Computed values

| compound | space group | system | functional | remark | result |
|---|---|---|---|---|---|
| a shorted capacitor of wurtzite Al0.67Sc0.33N (0001) between Ru(0001) electrodes | - | 8 cation planes thick, ordered alloy with zigzag chains of the rarer cation, hcp Ru strained to fit the film, abrupt single-domain model, with 2/3 N added for each outermost cation at its top interface, at the top electrode | PBEsol on r²SCAN+rVV10 geometries | the same calculation in r2SCAN+rVV10 missed its lab check; includes any change in the interface's bonding | switching-induced shift of the electron injection barrier (P away from minus toward the electrode) 0.24 eV |
| the reaction HCOOH* → CHOH* + O* on Rh(211) precovered with 1.7 (MeCp) per nm² | - | 1.78 nm² cell | r²SCAN+rVV10//rev-vdW-DF2 | the same calculation in rev-vdW-DF2 missed its lab check on clean surfaces' barriers; the layer has a lower arrangement that the search missed; the slab's lower magnetic state isn't used | Ea from the adsorbed reactant 0.87 eV; ETS − E(separately adsorbed products) 1.15 eV |
| ZnCl2(100) (δ polymorph) | - | ligand transfer Cl* + Hacac → acac* + HCl, which hands acac to a top Zn atom (originally bonded to 4 Cl), cell area 1.82 nm² | r²SCAN+rVV10 | - | interatomic O-Zn distance in the activated complex (bond made by the reaction) 1.94 Å; interatomic H-Cl distance in the activated complex (bond made by the reaction) 1.40 Å; hydrogen-oxygen distance in the transition-state geometry, for the bond that breaks 1.44 Å; chlorine-zinc distance in the transition-state geometry, for the bond that breaks 4.12 Å; lower bound on the magnitude of the transition-state imaginary frequency 223 cm-1 |
| the reaction SiH2I2* → SiHI2* + H* on Co/Si-terminated CoSi(100) precovered with 1.3 iPr-amd per nm² | - | 1.56 nm² cell, iPr-amd: N,N'-diisopropylacetamidinate | harmonic transition-state theory on r²SCAN+rVV10//rev-vdW-DF2 | the same calculation in rev-vdW-DF2 missed its lab check on clean surfaces' barriers; the slab's lower magnetic state isn't used | log10 of the forward rate constant in s⁻¹ at 200 °C 11.2; log10 of the forward rate constant in s⁻¹ at 300 °C 11.6; log10 of the forward rate constant in s⁻¹ at 400 °C 11.9; log10 of the reactive sticking coefficient at 300 °C, neglecting site blocking by the layer 0.0 |
| amorphous mixed oxide of indium, gallium and zinc in the atomic proportions 2:1:2 | - | O atom (bonded to 3 In and 1 Zn; 3.12 Å from the defect) at two interstitial H from a split H2 (charge 0; as one H on metal and a hydroxyl; the metals nearest to either H are In at 1.9 Å, Zn at 2.4 Å, Zn at 2.4 Å, Zn at 2.5 Å and Zn at 2.5 Å) | r²SCAN | such values missed their lab check; a learned potential made the glass | ¹⁷O quadrupole coupling constant (C_Q) 2.59 MHz; EFG tensor asymmetry 0.20 |
| copper (Cu) | #225 | randomly distributed Ta_Cu substitutional defects, 12.0 for every 100 atomic sites of the perfect crystal | PBEsol | - | N(EF) 0.45 states/(eV atom) |
| cyclo[CCHCHCHCHCH]_ads → cyclo[CCCHCHCHCH]_ads + H_ads at the iridium (100) surface | - | - | optB88-vdW//rev-vdW-DF2 | the same calculation in rev-vdW-DF2 missed its lab check | Ea from the adsorbed reactant 0.37 eV |
| zinc-blende GaP | F-43m | Nb on Ga's site, in its lowest form at each charge | DD-r²SCAN | not checked against measurements | relaxation volume ΔV_rel of the 0 charge state 8.0 Å^3; formation energy sensitivity to equibiaxial tensile strain in the (001) plane for the defect with charge 0, ∂E_form/∂ε -52 meV/%; formation energy change per unit tensile strain under [110] uniaxial stress, defect charge 0 -25 meV/% |
| amorphous mixed oxide of indium, gallium and zinc in the atomic proportions 4:2:3 | - | O atom (neighbours Ga at 1.79 Å (which has 4 O), Zn at 1.90 Å (4 O), Zn at 1.90 Å (4 O); 3.62 Å from the defect) at an O vacancy holding one H (charge -1; as H on metal; the missing O was bonded to 1 In, 1 Ga and 1 Zn; nearest metals Ga at 1.8 Å, Zn at 2.5 Å, In at 2.6 Å, Zn at 3.0 Å and In at 3.5 Å) | HSE06 ΔSCF on r²SCAN geometries | not checked against measurements; a learned potential made the glass; it may ionize in a larger cell; metals trap two of the electrons, and in HSE06 such forms are almost never as stable as charge +1; without the cell's charged background, about 0.2 eV higher per unit of positive charge | EB(O 1s) − ⟨EB(O 1s, defect-free film)⟩ -0.51 eV |
| zinc-blende gallium(III) arsenide | - | Se_As, charge +1, atom: Ga with 3 As at 2.43 Å and 1 Se at 2.56 Å, 2.6 Å from the defect | r²SCAN | - | ground-state Bader charge of Ga 0.71 e; Ga Bader charge variation ΔQ with respect to the perfect lattice 0.04 e |
| amorphous Si3N4 with 4.3 NH2 and 4.3 NH per nm² | - | etch step (*N)3Si(NH2) + HF(g) + HF(g) → (*N)2SiF(NH2) + *NH + HF(g) (HF breaking the Si-N back bond, with a second HF as the proton's relay), one Si at the site coordinated before the step to N at 1.73, 1.73, 1.79 and 1.79 Å, 1.16 nm² simulation cell | r²SCAN+rVV10 | this method missed its lab check on barriers; a higher saddle may lie on the way; its edge-sharing tetrahedra may be unusually reactive; one patch of a glass that a learned potential made; one site of one small amorphous model; the saddle may be that of another motion; the surface is metastable, as it has a lower form | activation energy from the adsorbed state 0.87 eV |
| wurtzite GaN | P63mc | Ir on Ga's site, charge 0, spin 1, about Cs symmetry, nucleus: Ga with 4 N at 1.91 to 1.95 Å, 3.25 Å from the atom with the most spin, mean of 2 alike | HSE06 | - | ⁶⁹Ga quadrupole coupling constant -4.63 MHz; asymmetry parameter of the electric-field-gradient (EFG) tensor 0.07; local spin population from Voronoi analysis 0.015 electrons; s-projected spin magnetization within the atom's PAW sphere 0.002 electrons; spin-up minus spin-down p occupation in the atom's PAW sphere 0.002 electrons; Nd↑ − Nd↓ in the atom's PAW sphere 0.007 electrons |